DFT results

rev-vdW-DF2 run on H2 adsorbate on Al-terminated RuAl(100) bearing 20.5 H atoms nm⁻², lateral cell area: 1.07 nm² finished: intra-adsorbate H–H bond length = 0.78 Å